DFT results

When o-Hf₀.₅Zr₀.₅O₂ (Pca2₁, polar) with 1.56% of O sites vacant and uncompensated (coherently strained (111) film, +2% biaxial, disorder represented by one Hf₁₆Zr₁₆O₆₃ quasirandom cell, single ferroelectric domain, 1-axis long, 3-axis parallel to the fluorite-referenced polarization) is calculated with r²SCAN+rVV10 (remark: not checked against measurements), the piezoelectric modulus d33,f of a laterally clamped film along the surface normal is -1.39 pm/V.

We ran r²SCAN-D4//ωB97X-D3(BJ) on the gas-phase dissociative electron attachment e⁻ + H2NCH2CH2NH2 → NH2CH2CH2NH⁻ + H (parent molecule: ethylenediamine) (remark: not checked against measurements) and found that its 0 K thermochemical threshold energy is 3.29 eV.

We ran r²SCAN+rVV10//rev-vdW-DF2 on Ir(cyclo[C(CH₂)CHCHCHCH])(ads) on iridium (111) (remark: the same calculation in rev-vdW-DF2 missed its lab check) and found that its formation energy relative to Ir(s), CH₄(g) and H₂(g) is 6.42 eV.

When an O atom (bonded to 3 Ga; 2.62 Å from the defect) at an O vacancy holding one H (charge +1; as H on metal; the missing O was bonded to 1 In, 2 Ga and 1 Zn; nearest metals Ga at 2.0 Å, Ga at 2.2 Å, Zn at 2.2 Å, In at 2.6 Å and Ga at 2.9 Å) in amorphous In-Ga-Zn oxide (In:Ga:Zn = 2:3:1) is calculated with r²SCAN (remark: not checked against measurements; a learned potential made the glass; includes a lasting rearrangement of the glass; without the cell's charged background, about 0.2 eV higher per unit of positive charge; with the core hole its sign may differ), the ΔEB(O 1s, initial state) with respect to the pristine-film O average is 0.12 eV and the initial-state O 1s core-level binding energy shift relative to the same atom in the defect-free structure is -0.37 eV.